Crystal	Symmetry	System	Theory	Remark	Result	experiment
monoclinic VGe2O6	C2/c, monoclinic	(001) facet, 5.2 Å thick	HSE12s	-	maximum local spin moment 0.170 μ_B	-
rhombohedral Ta3HfSb4	R3, rhombohedral	-	PET-OMat-S (machine-learned potential)	-	enthalpy of formation -0.11 eV atom⁻¹	-
orthorhombic IrY4Se3	Cmmm, orthorhombic	-	PET-MAD-S 1.6 (machine-learned potential)	-	volume per atom 24.7 Å^3/atom	-
cubic Cu4PdEr	F-43m, cubic	Ni atom occupying a Pd lattice site, 1/4 substitution	GGA-PBEsol	-	mean density of states in a window of roughly ±0.4 eV centred on EF 1.133 states/eV per atom; spin polarisation near the Fermi level -57.45 %; total magnetization of the cell 10.65 μ_B; maximum local spin moment 2.637 μ_B	-
orthorhombic AgYSrSSe2	Cmcm, orthorhombic	(110) facet, 3.9 Å thick	HSE	-	surface energy 0.64 J/m²	-
hexagonal Ti4C2SSe	P-6m2, hexagonal	(11-20) facet, 6.4 Å thick	r²SCAN	-	work function Φ 4.03 eV	-
trigonal Ge2As2Te5	P-3m1, trigonal	-	GGA-PBEsol	-	calculated max. energy gap near EF 0.231 eV; calculated occupied-unoccupied gap 0.231 eV	-
tetragonal cadmium selenide (CdSe)	P42/mnm, tetragonal	-	r²SCAN	-	calculated lowest direct bandgap 1.215 eV	CdSe (α, P63mc): band gap = 1.74 eV (298 K)
monoclinic ZnPt3Ti2	C2/m, monoclinic	(100) facet, 12.3 Å thick	SOGGA	-	net magnetic moment μ 0.06 μB per atom	-
tetragonal HfY2N3	I4/mmm, tetragonal	Ta atom occupying an Y lattice site, 1/10 substitution	HSE	-	mean density of states in a window of roughly ±0.4 eV centred on EF 0.171 states/eV per atom	-
Rb2SnZn2Te4	C2/m	(010) surface, 4.4 Å film	HSE	-	IP 4.74 eV	-
ilmenite CdSnO3	R-3	Ru substituting for Cd, 1 in 8	r²SCAN	-	unit-cell parameter a 5.477 Å; unit-cell parameter c 14.93 Å; ⟨d⟩ from the doped site to its 6 NNs 2.204 Å; volume change per atom -1.386 %	-
Sc3TiN4	Pm-3m	-	GGA-PBEsol	-	bulk modulus K 234 GPa	-
monoclinic CrAgSrTe3	P21/m, monoclinic	(010) facet, 8.4 Å thick	GGA-PBEsol	-	IP 4.21 eV	-
monoclinic AlGa2B2P5	Cm, monoclinic	-	PET-OMat-S (machine-learned potential)	-	bulk modulus K 101 GPa	-
rhombohedral GaTlK2F6	R-3, rhombohedral	-	HSE	-	calculated max. energy gap near EF 6.016 eV; calculated occupied-unoccupied gap 6.016 eV	-
tetragonal V2MnO4	I41/amd, tetragonal	Ti atom occupying a vanadium lattice site, 1/8 substitution	HSE	not the ground state	mean density of states in a window of roughly ±0.4 eV centred on EF 0.005 states/eV per atom; total magnetization of the cell 35 μ_B; maximum local spin moment 4.259 μ_B	-
ZnPS3	-	isolated sheet	r2SCAN+D3(BJ)-ATM	-	electron affinity 3.21 eV	-
rhombohedral IrCuS2	R-3m, rhombohedral	(11-20) facet, 10.7 Å thick	r2SCAN+SOC	-	surface energy 1.06 J/m²	-
trigonal SnInYBr6	P312, trigonal	(11-20) facet, 11.1 Å thick	PET-OMAD-S (machine-learned potential)	-	surface energy 0.19 J/m²	-
monoclinic AuNiY	P21/c, monoclinic	(001) facet, 6.8 Å thick	r²SCAN	-	average nearest-neighbor distance 2.548 Å; geometric slab thickness excluding atomic radii 5.957 Å; closest atom–atom distance 2.306 Å	-
monoclinic Bi2Sb2S3Te3	P2/m, monoclinic	-	r2SCAN+D3(BJ)	doubtful: the gap is so narrow that the bands may be inverted	conduction-band effective mass 0.14 m_e	-
La2FePd3As4	C222	Li substituting for Pd (4-fold site), 1 in 9	GGA-PBEsol	not the ground state	mean density of states in a window of roughly ±0.4 eV centred on EF 0.587 states/eV per atom; spin polarisation near the Fermi level -33.10 %; total magnetization of the cell 6.16 μ_B; maximum local spin moment 2.054 μ_B	-
hexagonal ZnCr4C2P	P-6m2, hexagonal	-	GGA-PBEsol	-	mean density of states in a window of roughly ±0.2 eV centred on EF 0.766 states/eV per atom; Hill-averaged shear modulus GH 120.6 GPa; polycrystalline Young's modulus (Hill) 304.1 GPa; C11 363.3 GPa; C12 100.2 GPa; C13 158.7 GPa	-
trigonal Sn3Cu2Au	P-3m1, trigonal	Al atom occupying a Sn lattice site (site 2 of 3), 1/18 substitution	r2SCAN+SOC	-	mean density of states in a window of roughly ±0.4 eV centred on EF 0.316 states/eV per atom	-
tetragonal Mo4Ta	I4/mmm, tetragonal	-	SOGGA	-	mean density of states in a window of roughly ±0.4 eV centred on EF 0.487 states/eV per atom	-
cubic ReNaF6	Fm-3m, cubic	(001) facet, 12.6 Å thick	r²SCAN	doubtful: the run may have ended in a false, metastable or unconverged electronic or spin state	mean density of states in a window of roughly ±0.2 eV centred on EF 0.587 states/eV per atom	-
tetragonal InCa4Sb	P4/mmm, tetragonal	neutral vacancy on the In sublattice, 24 atoms per supercell	HSE	-	mean density of states in a window of roughly ±0.4 eV centred on EF 0.395 states/eV per atom	-
tetragonal AlZn4Sr2Ge3	P-4m2, tetragonal	neutral B interstitial defect, vs. pure elements, 30 atoms/cell	BEEF-vdW	doubtful: it includes the strain energy of another functional's geometry	energy of formation 2.25 eV	-
tetragonal TaYGe	P4/nmm, tetragonal	(100) facet, 10.0 Å thick	HSEsol+SOC	-	work function Φ 3.87 eV	-
tetragonal VTi3Zr2C6	P4/mmm, tetragonal	Hf atom occupying a Zr lattice site, 1/8 substitution	HSE	-	mean density of states in a window of roughly ±0.4 eV centred on EF 0.186 states/eV per atom	-
tetragonal B4PAsSb2	I-42m, tetragonal	neutral vacancy on the B sublattice, 32 atoms per supercell	GGA-PBEsol	doubtful	total magnetization of the cell 0.185 μ_B; maximum local spin moment 0.017 μ_B	-